ordered Zr₀.₂₅Hf₀.₇₅N (Cmmm) / LDA / density of states within about 0.2 eV of the Fermi level: 0.297 states/eV per atom
Au₃POSe₃ (Cm) / LDA / density of states within about 0.2 eV of the Fermi level: 0.126 states/eV per atom
IrAg₇ (Fm3̄m) / mBEEF / density of states within about 0.2 eV of the Fermi level: 0.382 states/eV per atom
Pb₂CSn (Ama2), biaxially strained by +0.5% in the (001) plane / r²SCAN / density of states within about 0.2 eV of the Fermi level: 0.298 states/eV per atom / energy relative to the unstrained cell: 0.303 meV/atom / mean in-plane stress, positive in tension: 0.483 GPa
PdPt₂SbTe (P2₁/m) / GGA-PBEsol (remark: doubtful: the cells may differ in a second way, such as a distortion that only some of them made, so their differences needn't come from the stated change) / density of states within about 0.2 eV of the Fermi level: 0.435 states/eV per atom
rhombohedral LaNiO₃, biaxially strained by -1.5% in the (0001) plane / vdW-DF3-opt1 / density of states within about 0.2 eV of the Fermi level: 0.387 states/eV per atom
Cr3Ge (Pm-3n) / r²SCAN / density of states within about 0.2 eV of the Fermi level: 0.717 states/eV per atom
YTi₂N₃ (I4/mmm), +2% biaxial strain parallel to (001), zero out-of-plane strain / TM (remark: doubtful: the average over energy may be far from the value at the Fermi level itself, and can even change the other way) / density of states within about 0.2 eV of the Fermi level: 0.420 states/eV per atom
Y3C2 (R-3m), at 1 GPa / GGA-PBEsol / density of states within about 0.2 eV of the Fermi level: 0.389 states/eV per atom
Hf6InGaN (P3m1) / r²SCAN+SOC / density of states within about 0.2 eV of the Fermi level: 0.829 states/eV per atom
PbZn₄S₃Te₂ (I4/mmm) / GGA-PBEsol / density of states within about 0.2 eV of the Fermi level: 0.247 states/eV per atom
cadmium oxide (CdO) (Pm3̄m), pressurized to 3 GPa / GGA-PBEsol / density of states within about 0.2 eV of the Fermi level: 0.292 states/eV per atom / mean Fermi velocity: 1.574 10⁵ m/s
Ge3Si4C3 (R3m) / SCAN+rVV10 (remark: doubtful) / density of states within about 0.2 eV of the Fermi level: 0.126 states/eV per atom
SrAu4Bi4 (I4/m) / LDA / density of states within about 0.2 eV of the Fermi level: 0.314 states/eV per atom
3R-niobium disulfide, uniaxially strained by +3% along [112̄0] / r²SCAN+rVV10 (remark: doubtful: the average over energy may be far from the value at the Fermi level itself, and can even change the other way) / density of states within about 0.2 eV of the Fermi level: 0.910 states/eV per atom
InGa₄P₂Bi₃ (Imm2) / GGA-PBEsol / density of states within about 0.2 eV of the Fermi level: 0.110 states/eV per atom
titanium carbide (TiC) (P6̄m2) / GW (G₀W₀@PBE) / density of states within about 0.2 eV of the Fermi level: 0.165 states/eV per atom
VGa (Cmcm) / GGA-PBEsol / density of states within about 0.2 eV of the Fermi level: 0.592 states/eV per atom / mean Fermi velocity: 2.884 10⁵ m/s
Au₂AgIn₂Sn (R3m), -3.6% biaxial strain parallel to (0001), zero out-of-plane strain / GGA-PBEsol / density of states within about 0.2 eV of the Fermi level: 0.310 states/eV per atom / mean in-plane stress, positive in tension: -7.718 GPa
W₂S₃ (P2₁/m) / LDA / density of states within about 0.2 eV of the Fermi level: 0.356 states/eV per atom
BaNiPdP₄ (I4̄m2) / r²SCAN / density of states within about 0.2 eV of the Fermi level: 0.359 states/eV per atom
A15 Nb3Sn (Pm-3n) / GGA-PBEsol / density of states within about 0.2 eV of the Fermi level: 1.490 states/eV per atom
Co₂Pt₃Ni₂ (I4mm), uniaxially strained by +2.4% along [110] / r²SCAN (remark: doubtful: the cells may be in different spin or electronic states, so their differences needn't come from the stated change) / density of states within about 0.2 eV of the Fermi level: 0.932 states/eV per atom / spin polarisation near the Fermi level: -63.88 % / largest spin moment on one atom: 2.206 μB / energy relative to the unstrained cell: 4.381 meV/atom / uniaxial stress, positive in tension: 3.613 GPa
MgHfNbAg (P4mm) / GGA-PBEsol / density of states within about 0.2 eV of the Fermi level: 0.719 states/eV per atom / mean Fermi velocity: 3.693 10⁵ m/s